## tetragonal AgPdTa in P4/nmm, #129
r²SCAN results
ΔHf: -0.19 eV/atom

## monoclinic In3Li3SiTe4Se4 in P2, #3
r²SCAN+rVV10 results
ΔHf: -0.75 eV/atom

## Ge2TeI2 in R-3m
r²SCAN+rVV10 results
ΔHf: -0.17 eV/atom

## Ag3Mg2AsO6 in P63/mcm
r²SCAN results
ΔHf: -1.55 eV/atom

## hexagonal MoY6Sb2 in P-62m, #189, NM calculation
r²SCAN results
ΔHf: -0.61 eV/atom

## trigonal Ta4Pb5O15 in P-3m1, #164
HSE06 results
ΔHf: -2.19 eV/atom

## ZrCuGe in I4/mmm
PBEsol results
ΔHf: -0.67 eV/atom

## trigonal BiSr4LiTe3 in P-3m1, #164
r²SCAN+rVV10 results
ΔHf: -1.69 eV/atom